Simulation summary

Crystal & Space group & Case & Method & Density of states within about 0.4 eV of the Fermi level [states/eV per atom] \\
\hline
In3Ga3AsSb5 & Cm & neutral Ga vacancy (next to 2 As and 2 Sb), 36-atom cell & GGA-PBEsol & 0.288 \\
Zn$_4$AuHf & P6/mmm, hexagonal & - & r2SCAN+SOC & 0.341 \\